Computed values

- hexagonal Ta2Mo3C2N3 (P-6m2): DFT-r2SCAN DOS within ~0.2 eV of E_F 0.271 states/eV per atom
- tetragonal ordered KI0.25Cl0.25Br0.5 (I-4), (001) plane strained biaxially by +0.75%: DFT-PBEsol (remark: without LO-TO splitting) highest-frequency Γ mode without LO–TO splitting 146 cm^-1
- Y3SbBi2 (P-3m1): OFR2 average volume per atom 30.0 Å³ per atom
- trigonal PtPd2 (P-3m1), (0001) plane strained biaxially by +3%: DFT-r2SCAN min. optical phonon freq. at Γ (imag. as negative) 86.38 cm^-1
- orthorhombic MgHg2S3 (Cmc21): DFT-HSE06 computed smallest valence-to-conduction band gap at the same k-point 1.716 eV, hole effective mass (harmonic mean over directions) 0.436 m_0
- orthorhombic TiFe2Co2Au (Imm2): r2SCAN+rVV10 (remark: doubtful) average volume per atom 12.9 Å³ per atom
- InAlPSb (R3m), -1.2% uniaxial strain along [1-100]: PBEsol0 computed band gap 0.72 eV
- orthorhombic MnNi4 (Immm): MACE-MPA-0 (machine-learned potential) average volume per atom 11.3 Å³ per atom
- FrCs3I4 (Cmmm): HSEsol (remark: doubtful) hole effective mass (harmonic mean over directions) 1.134 m_0
- W3Ni2 (C2/m): SevenNet-l3i5 (machine-learned potential) average volume per atom 14.0 Å³ per atom
- monoclinic Fr2Li3I4Br (C2/m): r2SCAN+D3(BJ)-ATM hole effective mass (harmonic mean over directions) 1.152 m_0, mixing energy relative to Fr2Li3I5 and Fr2Li3Br5 in the C2/m structure -7.791 meV atom⁻¹
- Pb4SnSTe4 (R-3m): DFT-r2SCAN (remark: doubtful) effective mass of electrons 0.15 m_0
- orthorhombic SrLaSi2 (Pmc21): DFT-r2SCAN average volume per atom 26.5 Å³ per atom
- cubic MgPd2 (Fd-3m): DFT-PBEsol free-carrier plasma energy averaged over all directions 6.099 eV, (ρλ)_avg over directions 8.494 10⁻¹⁶ Ω m²
- monoclinic ordered Sr0.2Ca0.8O (C2/m), (001) plane strained biaxially by +1.6%: HISS computed band gap 5.92 eV
- orthorhombic K4PdPtH4 (Cmmm): DFT-PBEsol average volume per atom 20.0 Å³ per atom
- CaCu2Sn2 (C2/m): DFT-r2SCAN min. optical phonon freq. at Γ (imag. as negative) 96.37 cm^-1
- trigonal Cd2ZnSSe2 (P3m1): HSE03 computed smallest valence-to-conduction band gap at the same k-point 1.550 eV
- Al5PBi2Sb2 (R3m): PET-OMat-S (machine-learned potential) average volume per atom 29.4 Å³ per atom
- orthorhombic Sc2Pd2Zn (Immm): WC DOS within ~0.2 eV of E_F 0.690 states/eV per atom
- tetragonal AuCl (I41/amd), (001) plane strained biaxially by +3%: DFT-r2SCAN computed band gap 2.16 eV
- tetragonal AlMo4 (I4/m): DFT-r2SCAN (remark: without LO-TO splitting) highest-frequency Γ mode without LO–TO splitting 324 cm^-1
- orthorhombic CoAsS (Pmn21): DFT (LDA) (remark: without LO-TO splitting) highest-frequency Γ mode without LO–TO splitting 419 cm^-1
- tetragonal YScCu2O2Se2 (P4mm): SevenNet-0+D3(BJ) (machine-learned potential) elastic constant C44 15.20 GPa, polycrystalline Poisson's ratio ν (Hill average) 0.375